Calculated properties

| Formula | Symmetry | Method | Result |
|---|---|---|---|
| CsCl-type zirconium cobalt | - | DFT-HSE06 | spin moment of Zr 0.38 μB; spin moment of Co 1.81 μB |
| WOF4 | P-1 | r2SCANh | theoretical band gap 6.0 eV |